Simulation summary

HSE06 on r²SCAN geometries gives a Ga atom (bonded to 4 O; 2.65 Å from the defect) at interstitial H (charge -1; as H on metal; nearest metals Zn at 1.6 Å, Ga at 2.2 Å, Ga at 2.6 Å, Ga at 3.0 Å and Zn at 3.1 Å) in amorphous oxide with a metal composition of In:Ga:Zn = 1:1:4 (remark: such values missed their lab check; a learned potential made the glass; usually not the lowest form at this charge; includes a lasting rearrangement of the glass) a C_Q (e²qQ/h) of ⁷¹Ga of -28.3 MHz.

LAK on r²SCAN geometries gives a Ga atom (bonded to 4 O at 1.84 to 1.87 Å) (the lower in coupling of 2 such) in amorphous In-Ga-Zn oxide (In:Ga:Zn = 1:2:1) (defect-free, quenched sample 7) (remark: such values missed their lab check; a learned potential made the glass; the sign means little, as η is near 1) a C_Q (e²qQ/h) of ⁷¹Ga of 9.8 MHz.

HSE06 on r²SCAN geometries predicts that a Ga atom (with a share of the trapped electrons; neighbours O at 1.88, 1.90 and 1.93 Å; nearest metal Ga at 2.59 Å; 1.49 Å from the defect) at an O vacancy with one H 2.8 Å away (charge -1; as H on metal; the missing O was bonded to 2 Ga and 1 Zn; the metals nearest to the vacant site are Ga at 1.5 Å, Ga at 1.5 Å, Zn at 2.6 Å, Ga at 3.5 Å and Zn at 3.5 Å) in a-Ga-Zn-O (cation ratio Ga:Zn = 2:1) (remark: such values missed their lab check; a learned potential made the glass; metals trap two of the electrons) has a C_Q (e²qQ/h) of ⁷¹Ga of -19.4 MHz and an electric field gradient asymmetry parameter of 0.53.

r2SCAN gives a Ga atom (bonded to 5 O; 3.77 Å from the defect) at interstitial H (charge -1; as H on metal; nearest metals Zn at 1.7 Å, Zn at 1.8 Å, Ga at 3.1 Å, Zn at 3.1 Å and Ga at 3.2 Å) in amorphous oxide with a metal composition of In:Ga:Zn = 3:2:1 (remark: such values missed their lab check; a learned potential made the glass; usually not the lowest form at this charge) a C_Q (e²qQ/h) of ⁷¹Ga of 9.5 MHz and an electric field gradient asymmetry parameter of 0.56.

HSE06 on r²SCAN geometries predicts that a Ga atom (bonded to 4 O; 2.58 Å from the defect) at an O vacancy holding one H (charge +1; as H on metal; the missing O was bonded to 3 Ga; nearest metals Ga at 1.7 Å, Ga at 1.8 Å, Ga at 2.6 Å, Ga at 3.3 Å and Ga at 3.4 Å) in a-Ga-Zn-O (cation ratio Ga:Zn = 5:1) (remark: such values missed their lab check; a learned potential made the glass; includes a lasting rearrangement of the glass) has a C_Q (e²qQ/h) of ⁷¹Ga of 19.8 MHz.

r²SCAN with semicore states predicts that a Ga atom (bonded to 5 O at 1.92 to 2.13 Å) in a-In-Ga-O (cation ratio In:Ga = 2:1) (defect-free quenched configuration #7) (remark: such values missed their lab check; a learned potential made the glass) has a C_Q (e²qQ/h) of ⁷¹Ga of 23.9 MHz.

HSE06 on r²SCAN geometries predicts that a Ga atom (bonded to 4 O; 3.99 Å from the defect) at an O vacancy holding one H (charge +1; as H on metal; the missing O was bonded to 3 In and 1 Ga; nearest metals Ga at 1.9 Å, In at 2.3 Å, In at 2.6 Å, In at 2.7 Å and Ga at 3.6 Å) in a-In-Ga-O (cation ratio In:Ga = 1:1) (remark: such values missed their lab check; a learned potential made the glass; the sign means little, as η is near 1) has a C_Q (e²qQ/h) of ⁷¹Ga of 15.4 MHz.

HSE06 on r²SCAN geometries gives a Ga atom (bonded to 4 O; 3.84 Å from the defect) at an O vacancy (charge +2; the missing O was bonded to 2 Ga and 1 Zn; nearest metals Zn at 2.5 Å, Ga at 2.9 Å, Ga at 2.9 Å, Zn at 2.9 Å and Ga at 3.1 Å) in a-Ga-Zn-O (cation ratio Ga:Zn = 1:1) (remark: such values missed their lab check; a learned potential made the glass; includes a lasting rearrangement of the glass) a C_Q (e²qQ/h) of ⁷¹Ga of -19.0 MHz.

HSE06 on r²SCAN geometries gives a Ga atom (bonded to 4 O; 2.67 Å from the defect) at interstitial H (charge -1; as H on metal; nearest metals Ga at 1.5 Å, Ga at 2.6 Å, Ga at 2.7 Å, In at 2.8 Å and Ga at 3.1 Å) in a-In-Ga-O (cation ratio In:Ga = 1:5) (remark: such values missed their lab check; a learned potential made the glass; usually not the lowest form at this charge; includes a lasting rearrangement of the glass) a C_Q (e²qQ/h) of ⁷¹Ga of 20.2 MHz.

LAK on r²SCAN geometries gives a Ga atom (bonded to 4 O; 3.69 Å from the defect) at interstitial H (charge +1; as a hydroxyl; nearest metals Zn at 2.5 Å, Zn at 2.6 Å, Ga at 3.3 Å, Zn at 3.4 Å and In at 3.4 Å) in a-InGaZnO₄ (low density, 5.24 g/cc) (remark: such values missed their lab check; a learned potential made the glass; includes a lasting rearrangement of the glass) a C_Q (e²qQ/h) of ⁷¹Ga of -30.0 MHz.

LAK on r²SCAN geometries predicts that a Ga atom (with a share of the trapped electrons; neighbours O at 1.88, 1.90, 2.05 and 2.14 Å; nearest metal Ga at 2.44 Å; 3.93 Å from the defect) at an O vacancy holding one H (charge -1; as H on metal; the missing O was bonded to 1 In, 2 Ga and 1 Zn; nearest metals Ga at 1.7 Å, Zn at 2.1 Å, In at 2.3 Å, Ga at 2.6 Å and Ga at 3.4 Å) in amorphous oxide with a metal composition of In:Ga:Zn = 1:4:1 (remark: such values missed their lab check; a learned potential made the glass; metals trap two of the electrons, and in HSE06 such forms are almost never as stable as charge +1; includes a lasting rearrangement of the glass) has a C_Q (e²qQ/h) of ⁷¹Ga of -27.7 MHz and an electric field gradient asymmetry parameter of 0.45.

LAK on r²SCAN geometries predicts that a Ga atom (bonded to 4 O; 3.86 Å from the defect) at an O vacancy holding two H (charge +2; as one H on metal and a hydroxyl; the missing O was bonded to 2 In and 2 Zn; nearest metals Zn at 1.9 Å, In at 2.2 Å, In at 2.5 Å, Zn at 2.6 Å and Ga at 3.3 Å) in amorphous oxide with a metal composition of In:Ga:Zn = 1:1:2 (remark: such values missed their lab check; a learned potential made the glass) has a C_Q (e²qQ/h) of ⁷¹Ga of -6.4 MHz.